Formula  Space group  Case  Method  Remark  Result
Ru2Ni  Cmcm  (001) surface, 4.2 Å film  DFT-HSE06  -  theoretical bandgap energy 0.00 eV
CoNi2Cu  I4/mmm  (100) face, 3.5 Å film  DFT-PBEsol  -  DOS near EF (about ±0.2 eV) 1.155 states/eV per atom; spin polarization near EF -67.12 %; largest local spin magnetic moment μ_spin 1.800 μ_B
BeZnSi2As4  C2  -  DFT-PBEsol  -  directionally averaged hole effective mass (harmonic mean) 0.211 m₀
Ag2Cu  P-3m1  V_Cu (q = 0) defect (12-fold site), 36-atom cell, Cu-rich  DFT-PBEsol  -  formation energy E_f 1.00 eV
TiNi2Cu  Pmmn  (001) surface, 8.7 Å film  DFT-r2SCAN  -  DOS near EF (about ±0.2 eV) 0.637 states/eV per atom
ZrSn2S4Se2  C2/m  nanosheet, 1 layer  r²SCAN+rVV10  -  E_f -0.86 eV per atom
SrAg3Al2  P6/mmm  Mg substituting for Ag, 1 in 18  vdW-DF2  -  substitution energy 0.04 eV
RbLiCdTe2  I-4m2  -  MS-PBEl  -  me* 0.20 m₀
Ga7Te10  R32  Ni_Ga defect (site 1 of 3), 1 in 14  DFT-r2SCAN  -  cell length a 14.59 Å; c 17.59 Å; doped-site bond distance d_avg, averaged over the 4 nearest neighbours 2.460 Å; volume change per atom -2.555 %
HfPd2Ag  P4/mmm  (110) surface, 4.8 Å film  r²SCAN+SOC  -  work function 4.24 eV
In4GaAs3Sb2  Cm  V_In (q = 0) defect (site 4 of 4), 30-atom cell, from the pure elements  r²SCAN+D4+SOC  doubtful: it includes the strain energy of another functional's geometry  formation energy E_f 3.33 eV
Sr2AlBiO6  P2_1/c  V_Bi (q = 0) defect, 40-atom cell  DFT-PBEsol  -  largest local spin magnetic moment μ_spin 0.561 μ_B
NiAs-type aluminum phosphide  -  (10-10) face, 18.6 Å film  DFT-HSE06  doubtful: it includes the strain energy of another functional's geometry  specific surface energy 1.17 J m-2
Au3Sb2  P-3m1  (11-20) face, 9.9 Å film  PBEsol+D3(BJ)  doubtful  DOS near EF (about ±0.2 eV) 0.421 states/eV per atom
Cd4HgS4Se  R3m  -  DFT-PBEsol  -  me* 0.06 m₀
Hf5Zr2C3N4  Cm  S substituting for N (site 3 of 4), 1 in 12  DFT-r2SCAN  -  cell length a 5.664 Å; b-axis lattice constant 3.271 Å; c 18.85 Å; doped-site bond distance d_avg, averaged over the 6 nearest neighbours 2.521 Å; volume change per atom 2.267 %